Si vacancy with added H near the interface of SiO2 on Si(001) (model 2), 2.7 Å into the Si from interface 1 by hybrid DFT (HSE06) (remark: one site in one model; one charge is only metastable; this method missed its lab check) => (+1/0) charge transition level above the Si VBM -0.02 eV
a Si vacancy with added 3 H near the interface of Si4O5N2 on Si(001), 1.0 Å into the Si from interface 1 by TASK (remark: one site in one model; one charge is only metastable; includes a wider rearrangement of the stack; its depth differs with its charge; the same calculation in HSE06 missed its lab check) => (+3/+2) charge transition level above the Si VBM -1.74 eV